Simulation summary

the aqueous cleavage of the Si-O bond of Si(OH)3-OH by acid hydrolysis with H3O⁺, no further explicit waters, etchant at 1 mol/L, associative path
functional: ωB97M-V/SMD//B3LYP-D4
remark: this method missed its lab check; with so few waters the separated reactants lie too high, so the etchant seems too reactive
Gibbs free energy of the reactant complex relative to the separated reactants at 25 °C: -1.1 kJ/mol
G(TS1) − G(separated reactants) for Si–O formation at 25 °C: 45.1 kJ/mol
free energy of the adduct intermediate relative to the isolated reactants at 25 °C: 24.8 kJ/mol
ΔG(isolated reactants → transition state 2) for cleavage of the Si–O bond at 25 °C: 44.4 kJ/mol
relative Gibbs energy of the post-reaction complex (25 °C, separated reactants as zero): -0.5 kJ/mol

OH⁻-mediated Si–Ge bond scission in the SiGe model cluster SiH<sub>2</sub>(GeH<sub>3</sub>)-GeH<sub>3</sub> in water, no explicit water beyond the model, etchant concentration 1 mol·L⁻¹, associative mechanism
functional: PBE0-D3(BJ)/SMD//B3LYP-D4
remark: this method missed its lab check; with so few waters the separated reactants lie too high, so the etchant seems too reactive
Gibbs free energy of the reactant complex relative to the separated reactants at 25 °C: 16.2 kJ/mol
G(TS1) − G(separated reactants) for Si–O formation at 25 °C: 31.4 kJ/mol
Gibbs free energy of the first intermediate (adduct) relative to the separated reactants at 25 °C: -16.6 kJ/mol
ΔG(isolated reactants → transition state 2) for cleavage of the Si–Ge bond at 25 °C: -12.1 kJ/mol
relative free energy of the bond-cleaved second intermediate bearing a new group on its center (25 °C, sum of isolated reactants set to zero): -44.0 kJ/mol
TS3 free energy referenced to the free reactants (H transfer, 25 °C): -24.7 kJ/mol

aqueous cleavage of the Si-B bond of SiH2(OH)-BH3⁻ (a cluster model of boron-doped silicon) by HF2⁻ with NH4⁺, 3 additional explicit water molecules, 1 M preassociated etchant, direct pathway without adduct formation
functional: ωB97M-V/C-PCM//B3LYP-D4
remark: this method missed its lab check
Gibbs free energy of the reactant complex relative to the separated reactants at 25 °C: 18.4 kJ/mol
ΔG(TS1) vs. separated reactants (H transfer, 25 °C): 93.5 kJ/mol
ΔG of the pre-cleavage intermediate measured from the separated reactants at 25 °C: 45.3 kJ/mol
relative Gibbs energy of the post-reaction complex (25 °C, separated reactants as zero): -99.5 kJ/mol

the aqueous cleavage of the Mo-O bond of MoO2(OH)-OMoO2OH (a cluster model of MoO3) by HF2⁻, 6 further explicit waters, etchant at 1 mol/L, a path on which the metal first binds the new group
functional: r2SCAN-D4/SMD//B3LYP-D4
remark: this method missed its lab check; includes the metal's uptake of water; the metal may hold too few waters; forms with a further bridge, which can be much lower, were left out
Gibbs free energy of the reactant complex relative to the separated reactants at 25 °C: -28.6 kJ/mol
G(TS1) − G(separated reactants) for Mo–F formation at 25 °C: -16.3 kJ/mol
Gibbs free energy of the first intermediate (bond intact, new non-water ligand on the metal) relative to the separated reactants at 25 °C: -50.1 kJ/mol
Gibbs free energy of TS2 (Mo–F bond formation with H transfer) relative to the separated reactants at 25 °C: -27.7 kJ/mol
G(INT2) − G(separated reactants) at 25 °C (bond intact, new non-aqua ligand on the metal): -64.6 kJ/mol
Gibbs energy ΔG of the Mo–O bond-breaking transition state TS3 at 25 °C referenced to infinitely separated reactants: -28.2 kJ/mol

aqueous cleavage of the Si-Si bond of SiH(NH2)2-SiH3 (a cluster model of silicon-rich nitride) by water, associative pathway in pure water, 3 extra explicit H2O
functional: ωB97M-V/SMD//B3LYP-D4
remark: this method missed its lab check
Gibbs free energy of the reactant complex relative to the separated reactants at 25 °C: 18.8 kJ/mol
Gibbs free energy of the first transition state (Si-O bond formation and 2 H transfers) relative to the separated reactants at 25 °C: 74.7 kJ/mol
Gibbs free energy of the first intermediate (adduct) relative to the separated reactants at 25 °C: -5.8 kJ/mol
G(TS2) − G(separated reactants) for H transfer at 25 °C: 23.9 kJ/mol
free energy of intermediate 2 (an adduct) with respect to the isolated reactants at 25 °C: 3.9 kJ/mol
Gibbs energy ΔG of transition state 3 (silicon–oxygen bond formation) at 25 °C with respect to the reactants at infinite separation: 38.5 kJ/mol

Ge-H oxidation of Ge(GeH<sub>3</sub>)(OH)<sub>2</sub>-H (Ge cluster model) by H<sub>2</sub>O<sub>2</sub>(aq), reactants plus 3 explicit H2O, etchant conc. 1 M, multistep oxidative route
functional: LC-ωPBE-D3(BJ)/SMD//B3LYP-D4
remark: this method missed its lab check
Gibbs free energy of the reactant complex relative to the separated reactants at 25 °C: 19.9 kJ/mol
free energy of the adduct intermediate relative to the isolated reactants at 25 °C: 92.3 kJ/mol
free energy of the second transition state (formation of the H-O bond with cleavage of the Ge-H and O-O bonds) with respect to the isolated reactants at 25 °C: 168.1 kJ/mol
relative Gibbs energy of the post-reaction complex (25 °C, separated reactants as zero): -360.9 kJ/mol

the aqueous cleavage of the Si-Ge bond of SiH2(GeH3)-GeH3 (a cluster model of SiGe) by HF, 2 further explicit waters, etchant at 1 mol/L, associative path
functional: r2SCAN-D4/SMD//B3LYP-D4
remark: this method missed its lab check
Gibbs free energy of the reactant complex relative to the separated reactants at 25 °C: 27.3 kJ/mol
Gibbs free energy of the first transition state (Si-F bond formation and 2 H transfers) relative to the separated reactants at 25 °C: 100.3 kJ/mol
free energy of the adduct intermediate relative to the isolated reactants at 25 °C: 93.9 kJ/mol
relative Gibbs energy of TS2 (Si-Ge cleavage and H transfer, 25 °C, separated reactants = 0): 100.2 kJ/mol
relative Gibbs energy of the post-reaction complex (25 °C, separated reactants as zero): -26.1 kJ/mol

wet-etch step in which aqueous HF<sub>2</sub>⁻ and NH<sub>4</sub>⁺ together break the Si-Ge bond of the SiGe model Si(GeH<sub>3</sub>)<sub>3</sub>-GeH<sub>3</sub>, 3 additional explicit water molecules, 1 M preassociated etchant, direct pathway without adduct formation
functional: r2SCAN-D4/SMD//B3LYP-D4
remark: this method missed its lab check
Gibbs free energy of the reactant complex relative to the separated reactants at 25 °C: 28.2 kJ/mol
ΔG<sub>TS1</sub> vs. isolated reactants (Si-F forms, Si-Ge breaks, H transfer, 25 °C): 114.4 kJ/mol
G<sub>rel</sub> of the intermediate after bond scission and attachment of a new group to the center (25 °C, reference: separated reactants): 101.1 kJ/mol
G(TS2) − G(separated reactants) for H transfer at 25 °C: 102.8 kJ/mol
relative Gibbs energy of the post-reaction complex (25 °C, separated reactants as zero): 10.5 kJ/mol